At the r²SCAN+rVV10 level, the band of the O-H stretch of OH bonded to Ga (one mode per cell) at the reacting site after the step O-SiH2(NEt2)* + H2O → O-SiH2(OH)* + HNEt2 (earlier: SiH2(NEt2)2 binds at O-H and loses NEt2 as HNEt2) on amorphous InGaZnO4 with a surface OH density of 6.9 nm⁻² (1.2 nm² per periodic cell) (remark: such values missed their lab check in r2SCAN+rVV10; one small patch, and a learned potential made the glass; the product may have lower forms) shows a harmonic vibrational wavenumber ν̃ of 3798 cm-1, a ν_anh (Morse estimate) of 3612 cm-1 and a harmonic frequency of the deuterated isotopologue (D replacing H) of 2765 cm-1.